Simulation summary

the reaction CH2CHCH2* + O* → CH2CCH2* + OH* on the Mo(111) surface was studied in rev-vdW-DF2 (remark: this method missed its lab check), where its activation barrier from the separately adsorbed reactants equals 1.22 eV.